Simulation summary

amorphous InGaZnO4, O atom (bonded to 3 In and 1 Zn; 3.17 Å from the defect) at an O vacancy holding one H (charge -1; as H on metal; the missing O was bonded to 1 Ga and 3 Zn; nearest metals Zn at 1.8 Å, Zn at 1.9 Å, Zn at 2.0 Å, Ga at 3.0 Å and In at 3.3 Å)
functional: r2SCAN
remark: such values missed their lab check; a learned potential made the glass; it may ionize in a larger cell; metals trap two of the electrons, and in HSE06 such forms are almost never as stable as charge +1
quadrupole coupling C_Q of ¹⁷O: -3.23 MHz
field-gradient asymmetry η: 0.26